Simulation summary

- Ca3Pa2Si10 in #166: r²SCAN enthalpy of formation -0.39 eV per atom
- Co3SCl4 in I212121: r²SCAN+U enthalpy of formation -0.88 eV per atom